DFT results

With rev-vdW-DF2 with HSE06 band edges, we obtain for Ti_Mg in CdMg₃Te₄ (P-43m, No. 215) (ordered alloy, chemical potentials referenced to the elemental phases) (remark: not checked against measurements) a midgap formation energy of 1.59 eV and a favoured charge state with the Fermi energy at the middle of the band gap of 1 e.
With DFT-HSE06, we obtain for a vanadium atom occupying a Sc lattice site in Al₇ScN₈ (Cm, No. 8) (ordered alloy, chemical potentials referenced to the elemental phases) (remark: a hybrid suits this metal reservoir poorly; not checked against measurements) a midgap formation energy of 1.18 eV, a favoured charge state with the Fermi energy at the middle of the band gap of 0.00 e, a formation energy at the VBM for charge state +2 of -3.04 eV, a formation energy at the VBM for charge state +1 of -1.42 eV, a formation energy at the VBM for charge state 0 of 1.18 eV and a formation energy at the VBM for charge state -1 of 6.10 eV.